Calculated properties

CdAg2SiS4 in I-42m by r2SCAN (remark: signs depend on the cell's orientation) => Pockels coefficient (r41) 2.50 pm/V, Pockels coefficient (r63) 1.92 pm/V